First-principles data

DFT (PBE) predicts that YNbPdZn in Pm has a mean distance between the palladium site and the 5 closest atoms of 2.766 Å.